optPBE-vdW run on Y2CrMoCSi2 (Cm), (010) surface, 9.3 Å film (remark: doubtful: it includes the strain energy of another functional's geometry) finished: surface energy per unit area = 2.19 J/m^2
BEEF-vdW run on ZrTiSi (100) (P4/nmm, no. 129), 9.4 Å film finished: surface energy per unit area = 2.29 J/m^2
vdW-DF run on Sm-type lithium (0001), 7.4 Å film finished: surface energy per unit area = 0.57 J/m^2
PBEsol+U run on BaSrCd2Cr4O16 (P-4m2, no. 115) (remark: doubtful: it includes the strain energy of another functional's geometry) finished: alloy formation enthalpy from the I-4m2 parent compounds SrCdCr2O8 and BaCdCr2O8 = 3.145 meV atom⁻¹
rev-vdW-DF2 run on TaSnSe2 (P63/mmc), (11-20) surface, 8.5 Å film finished: calculated bandgap energy = 0.00 eV
HSE06 hybrid DFT run on Fe2Ni3Cu (110) (P4/mmm, no. 123), 10.5 Å film finished: magnetic moment = 1.46 Bohr magnetons per atom
HSE06 hybrid DFT run on baddeleyite-type TiO2 (P21/c), (010) surface, 7.3 Å film finished: EA = 3.30 eV [expt.: TiO2 (phase not stated): electron affinity 4.1 eV]
HSE06 hybrid DFT run on Bi2InS4I (C2/m), (010) surface, 7.9 Å film finished: calculated minimum direct energy gap = 3.080 eV
r2SCAN meta-GGA run on YIr2O6 (P-31m), (11-20) surface, 7.8 Å film (remark: not the ground state; doubtful: the cells may differ in a second way, such as a distortion that only some of them made, so their differences needn't come from the stated change) finished: calculated bandgap energy = 0.00 eV
PET-OMat-S (machine-learned potential) run on CdBiSb (P3m1, no. 156) finished: ΔE_f = 0.07 eV/atom
PBEsol+DMFT run on Sc2Ti2Sn2O (I4/mmm) finished: largest long-lived d-shell local moment in the paramagnetic state = 0.366 μB, largest instantaneous d-electron local moment = 1.654 μB, QP mass enhancement = 1.247
r2SCAN meta-GGA run on FrRb2Ag3Sb2 (R-3m), neutral Fr vacancy, 32-atom cell finished: mean outward NN displacement Δr around the defect = -0.042 Å, max. displacement of host atoms = 0.228 Å
PBEsol+DMFT run on GdNiO3 (gadolinium nickelate) (R-3c, no. 167), Ti replacing Gd (Ti_Gd), 1 in 8 (remark: doubtful: the cells may be in different spin or electronic states, so their differences needn't come from the stated change) finished: largest long-lived d-shell local moment in the paramagnetic state = 1.237 μB, largest instantaneous d-electron local moment = 1.571 μB
r2SCAN meta-GGA run on Sr2N2Cl (010) (C2/c, no. 15), 8.1 Å film finished: ⟨d_NN⟩ = 2.090 Å, vertical distance between the film's topmost and bottommost nuclei = 6.903 Å, minimum interatomic distance = 1.254 Å
MACE-MPA-0 (machine-learned potential) run on CaFeSn3 (I4mm, no. 107) finished: ΔE_f = -0.18 eV/atom
HISS run on MgAg2GeSe4 (I-4), (100) surface, 5.9 Å film finished: calculated minimum direct energy gap = 3.104 eV
MGGAC run on Rb2Se5 (C2/m, no. 12) (remark: doubtful) finished: hole eff. mass (directional harmonic avg.) = 0.649 m_e
HSE06 hybrid DFT run on CaLaAuZn (F-43m, no. 216), Ag replacing Au (Ag_Au), 1 in 8 finished: DOS within ~0.4 eV of E_F = 0.576 states/eV per atom
vdW-DF2 run on Co2FeSi (Fm-3m), Ni substituting for Si, 1 in 8 finished: substitutional energy = -0.06 eV
optB88-vdW run on Ca2La2Ir (P2/m, no. 10), Rh replacing Ir (Rh_Ir), 1 in 6 (remark: doubtful: it includes the strain energy of another functional's geometry) finished: substitutional energy = 0.06 eV
DFT-LDA run on Cu2InBi2Se2O4 (I4/mmm, no. 139) finished: DOS within ~0.4 eV of E_F = 0.247 states/eV per atom
DFT (PBEsol) run on Ti2FePtSb2 (I-42d, no. 122) finished: ΔE_f = -0.73 eV/atom
r2SCAN meta-GGA run on Hf3Zr2Se10, neutral Se vacancy (site 3 of 5) in a sheet, 30-atom cell (remark: doubtful: the moment doesn't fit the electron count, so bands are partly filled on this k-mesh) finished: total spin magnetic moment of the cell = 0.667 μB, maximum atom-resolved spin moment = 0.069 μB
HSE06 hybrid DFT run on V3Mo (Immm, no. 71) finished: DOS within ~0.2 eV of E_F = 1.004 states/eV per atom, average electron speed at the Fermi level = 4.169 10⁵ m/s